Simulation summary

Co diffusion along the Σ27 (115)[1-10] symmetric tilt grain boundary in fcc Cu
functional: r²SCAN
remark: this method missed its lab check
migration energy of the substitutional cobalt–copper vacancy complex along [1-10]: 0.59 eV
migration energy of the substitutional cobalt–copper vacancy complex along [55-2]: 0.81 eV
diffusion barrier of the Co interstitial or interstitialcy along [1-10]: 0.45 eV